Si(111) covered by 1 ML H (one per top Si atom), etch step (*Si)SiH(OH)2 + H2O(g) → *SiH + SiH(OH)3(g) (H2O breaking the last Si-Si back bond), 1.15 nm² surface cell by r2SCAN+rVV10 (remark: not checked against measurements) -> initial-state adsorption energy E_ads (negative values indicate binding) -0.45 eV, ΔE_rxn (separated reactants → separated products) -0.93 eV, ΔE from separated reactants to adsorbed products, prior to desorption -1.13 eV, energy to desorb the gaseous product 0.21 eV
bare Cu(111), reaction HfCp(NMe2)3 → C11H22HfN3* + H* (by C-H scission; HfCp(NMe2)3 = (cyclopentadienyl)tris(dimethylamido)hafnium) at a full inhibitor layer of butylamine (bound by BuNH2 → C4H10N* + ½ H2; 6.1 per nm²), less one molecule per cell,, 1.48 nm² cell, gas at 10 Pa by transition-state theory on r2SCAN+rVV10 (remark: not checked against measurements; a higher saddle may lie on the way; a product has no bond to the surface, and might desorb; a surface atom is drawn up, over an unknown barrier; an unconfirmed saddle; assumes that the H is carried off; with estimated vibrations) -> base-10 logarithm of the per-site net rate in s⁻¹ at 150 °C, assuming no competing reactions -25.8, base-10 logarithm of the per-site net rate in s⁻¹ at 250 °C, assuming no competing reactions -21.4, base-10 logarithm of the per-site net rate in s⁻¹ at 350 °C, assuming no competing reactions -18.3
Au (space group Fm-3m), in shear on (110) along [1-10], other stresses relaxed by DFT (r2SCAN) -> shortest Au–Au bond length at peak stress among bonds present in the unstrained crystal 2.86 Å, largest separation of initially neighboring gold atoms at the highest stress reached 3.06 Å
amorphous phase of In-Ga-Zn-O with 2:1:1 cation stoichiometry, O atom (bonded to 3 In; 3.04 Å from the defect) at interstitial H (charge -1; as H on metal; nearest metals In at 1.9 Å, In at 1.9 Å, In at 2.9 Å, Zn at 3.3 Å and Ga at 3.4 Å) by LAK on r2SCAN geometries (remark: such values missed their lab check; a learned potential made the glass; usually not the lowest form at this charge) -> C_Q (e²qQ/h) of ¹⁷O 3.83 MHz
PH3 adsorbate on Rh(211) by detailed balance with unit sticking on rev-vdW-DF2 (remark: this method missed its lab check on binding energies) -> lg(k_des/s⁻¹) at T = 200 °C -2.0, lg(k_des/s⁻¹) at T = 300 °C 1.0, lg(k_des/s⁻¹) at T = 400 °C 3.0
dissociation of an isolated GeHFCl molecule into GeHF and Cl⁻ upon capture of a free electron by ωB97M-V//ωB97X-D3(BJ) (remark: not checked against measurements) -> minimum energy thermochemically required for the reaction at 0 K -1.07 eV
a-MgSiO3, reaction Si-O + NH3 → Si-NH2 + H-O of one molecule with one Si-O bond, at one 1.56 Å bond picked for a low transition state and for a low product, with the attacked Si bonded to 4 O, and the leaving O to 1 Si and 1 Mg at an angle of 135° to the bond by r2SCAN+rVV10 (remark: barely checked against measurements; a learned potential made the glass; other bonds change too; probably about 0.2 eV too low, to judge by coupled cluster on molecules; the search is unsure in glasses with a metal; the attacked bond doesn't fully break; a higher saddle may lie on the way) -> E_TS (vs. free gas + empty glass) 0.26 eV
a-SiO2 with 4.1 Si-CH3 groups/nm², etch step (*O)3Si(CH3) + HF(g) + HF(g) → (*O)2SiF(CH3) + *OH + HF(g) (HF breaking the Si-O back bond, with a second HF as the proton's relay), surface Si with pre-reaction bonds to O of 1.62, 1.64 and 1.67 Å and to C of 1.85 Å, of which the 1.62 Å one breaks, lateral cell area 1.45 nm² by r2SCAN+rVV10 (remark: not checked against measurements; may include the release of crowding strain; one patch of a glass that a learned potential made; one site of one small amorphous model) -> ΔE (separated reactants → separated products) -0.20 eV, reaction energy before product desorption (relative to isolated reactants) -0.60 eV
nitrogen substituting for oxygen in amorphous indium zinc oxide with In:Zn = 1:1, at the oxygen position bound to zinc at 1.92, 1.96 and 2.04 Å and to indium at 2.21 Å before defect formation by DD-PBE0 (remark: a learned potential made the glass; not checked against measurements, and a related check on crystals missed; one site in one model) -> energy of the oxygen vacancy filling reaction with half a molecule of N2 (defect charge 0 unfilled and -1 filled, Fermi level at the conduction band minimum, negative if favoured) 0.85 eV, energy of the oxygen vacancy filling reaction with half a molecule of N2 (defect charge +2 unfilled and -1 filled, Fermi level at the conduction band minimum, negative if favoured) 1.11 eV
F⁻-induced scission of the Si-Cl bond of the halogen-etched Si model cluster SiH(SiH3)2-Cl in water, 3 extra explicit H2O, [etchant] = 1 M, associative pathway by ωB97M-V/SMD//B3LYP-D4 (remark: this method missed its lab check; no saddle was found, so a constrained structure stands in for it) -> Gibbs energy at 25 °C of the second transition state, where the silicon–chlorine bond breaks, referenced to infinitely separated reactants -0.3 kJ mol⁻¹
amorphous HfO2 on monolayer MoS2, O vacancy (charge +2; 2.1 Å into the amorphous HfO2 from the interface; nearest its centre are O at 1.7 Å, Hf at 2.3 Å and O at 2.3 Å) in a stack by PBEsol on HSE06+D3(BJ) geometries (remark: atoms' shifts narrowly missed their lab check; one small model of the interface) -> initial-state contribution to the defect-induced Hf 4f binding-energy shift of an atom 3.9 Å from the defect's center 0.42 eV, initial-state contribution to the defect-induced O 1s binding-energy shift of an atom 4.0 Å from the defect's center 0.42 eV, initial-state contribution to the defect-induced Hf 4f binding-energy shift of an atom 4.1 Å from the defect's center 0.52 eV, initial-state contribution to the defect-induced O 1s binding-energy shift of an atom 4.2 Å from the defect's center 0.80 eV
one lead atom on an unsupported, defect-free monolayer of 1H-MoTe2, adsorption site, 63-atom periodic sheet by r2SCAN+rVV10 -> highest occupied molecular orbital (HOMO) energy with respect to the vacuum on the atom's side of the sheet -4.40 eV, bottom empty electronic level, measured from the vacuum level on the side where the atom sits -3.81 eV
gas-phase EI fragmentation GeH2(NH3) + e⁻ → [GeH(NH3)]⁺ + H + 2e⁻ by CCSD(T)//ωB97X-D3(BJ) (remark: not checked against measurements) -> minimum energy thermochemically required for the reaction at 0 K 9.35 eV
elementary step Ta(HI)(NH)(ad) → Ta(NH)(ad) + HI(ad) on ε-TaN(10-11) terminated by N atoms by harmonic transition-state theory on RPBE//rev-vdW-DF2 -> log₁₀ of the forward rate constant k_f (s⁻¹) at 200 °C 3.2, log₁₀ of the forward rate constant k_f (s⁻¹) at 300 °C 5.0, log₁₀ of the forward rate constant k_f (s⁻¹) at 400 °C 6.2, lg(k_rev/s⁻¹) at 300 °C, site-normalised, unit coverages 5.4
a-InGaZnO4 at a low density of 5.53 g/cm³, O atom (bonded to 2 Ga and 2 Zn; to 1 Ga and 2 Zn without the defect; 2.35 Å from the defect) at interstitial H (charge -1; as H on metal; nearest metals Ga at 1.6 Å, Zn at 1.7 Å, Ga at 3.1 Å, Ga at 3.1 Å and Ga at 3.1 Å) by DFT (r2SCAN) (remark: not checked against measurements; a learned potential made the glass; usually not the lowest form at this charge; without the cell's charged background, about 0.2 eV higher per unit of positive charge; with the core hole its sign may differ) -> initial-state O 1s binding energy relative to the average for oxygen in the defect-free film 0.20 eV, change in the atom's initial-state O 1s binding energy on introducing the defect -0.15 eV
an isolated pair of neutral Co and Pd atoms, lowest electronic state found, relative to the separate atoms by scalar-relativistic MP2 (remark: not checked against measurements) -> potential energy of interaction with the atoms 0.7 Å apart 559.9 eV, potential energy of interaction with the atoms 0.8 Å apart 321.7 eV, potential energy of interaction with the atoms 0.9 Å apart 192.6 eV, potential energy of interaction with the atoms 1 Å apart 117.7 eV, potential energy of interaction with the atoms 1.1 Å apart 72.13 eV, potential energy of interaction with the atoms 1.2 Å apart 44.15 eV
the third transition state in the aqueous cleavage of the Si-N bond of Si(NH2)F2-NH2 (a cluster model of silicon nitride) by water, 3 further explicit waters, in pure water, associative path; at this point: 2 H transfers by B3LYP-D4/C-PCM -> distance between the central Si and the leaving N 1.785 Å, abs(ν_imag) 737 cm-1
RhAl (space group No. 221), self-supporting film (orientation (111), thickness 1.12 nm), 13 atomic planes, top and bottom surfaces terminated by aluminum by PBEsol on rescaled r2SCAN geometries (remark: not checked against measurements) -> E − E_bulk per atom (0 K, μ of excess atoms set to that of metallic Al) 0.248 eV/atom, nominal-area surface energy γ (0 K, excess atoms at the chemical potential of bulk Al metal) 1.69 J/m^2
neutral Si–N hydrolysis of Si(NH2)(OH)2-NH2 (Si3N4 cluster model) in water, extra explicit H2O: 3, medium: pure water, mechanism: associative by DLPNO-CCSD(T)/CBS//B3LYP-D4 plus ωB97M-V/SMD solvation (remark: this method missed its lab check; in ωB97M-V/SMD it lies below a neighboring minimum, so is no barrier from that side) -> ΔG(TS3, 2 H transfers) vs. separated reactants at 25 °C 60.3 kJ mol⁻¹
amorphous AlOF, reaction Al(OCH3)* + F* + Si(CH3)3(OCH3)(g) → Al(OCH3)2* + SiF(CH3)3(g) at a top Al atom (originally bonded to 4 F and 2 O), rebuilt surface, 1.39 nm² simulation cell by ωB97M-V//r2SCAN+rVV10 (remark: not checked against measurements; one site of one small amorphous model) -> ΔE_rxn for the ligand-uptake step -0.46 eV
bare W(110), (cyclopentadienyl)tris(dimethylamido)hafnium adsorbed on a full inhibitor layer of diethyl sulfide (bound by Et2S → C2H5S* + C2H5*; 2.7 per nm²), 1.48 nm² cell by rev-vdW-DF2//r2SCAN+rVV10 (remark: not checked against measurements) -> energy of molecular adsorption, with negative values meaning bound -0.64 eV
pair of neutral Mg and As atoms in vacuum, lowest electronic state found, unrestricted calculation by scalar-relativistic r2SCAN -> net number of unpaired electrons at 1.8 Å 1, net number of unpaired electrons at 2 Å 1, net number of unpaired electrons at 2.2 Å 1, net number of unpaired electrons at 2.4 Å 3
gas-phase reaction GaH2Br → GaH + HBr by transition-state theory on ωB97M-V//PBE0-D3(BJ) (remark: not checked against measurements) -> log10 of the high-pressure-limit rate constant in s⁻¹ at 200 °C -10.3, log10 of the high-pressure-limit rate constant in s⁻¹ at 300 °C -6.1, log10 of the high-pressure-limit rate constant in s⁻¹ at 400 °C -3.1
gas-phase reaction HfEt(NMe2)3 → Hf(NMe2)3 + Et by a collision-limit estimate on PBE0-D3(BJ) (remark: not checked against measurements) -> log10 of the upper limit to the high-pressure-limit rate constant (s⁻¹) at 200 °C -13.2, log10 of the upper limit to the high-pressure-limit rate constant (s⁻¹) at 300 °C -7.5, log10 of the upper limit to the high-pressure-limit rate constant (s⁻¹) at 400 °C -3.5